DFT results

one Al adatom on the Ag(111) surface biaxially compressed by 1.5% / r²SCAN+rVV10 / nearest Ag neighbor distance at the minimum-energy binding site: 2.59 angstrom / perpendicular height over the clean surface's highest atom, in the most favorable site: 1.97 angstrom / Bader charge q in the most favorable site: 0.77 e / abs(ms) of the adatom from Hirshfeld partitioning, lowest-energy adsorption site: 0.00 μ_B / energy of the hcp hollow relative to the fcc hollow: 0.027 eV